First-principles data

gaseous Mg(mmp)2 (mmp: 1-methoxy-2-methyl-2-propoxo) was studied in PBE0-D3(BJ), where its shortest Mg-O bond in the coordination sphere of the central atom equals 1.873 angstrom, its maximum Mg-O distance between the central atom and its ligands equals 2.072 angstrom, its IAO partial charge of the central Mg atom equals 1.65 e and its q_Bader(Mg), central atom equals 1.75 e.
gaseous Mg(O2CH)2⁺ (doublet, rearranged, cation of: bis(formato)magnesium) was studied in ωB97X-D3(BJ), where its Mg-O distance (min.) equals 1.924 angstrom.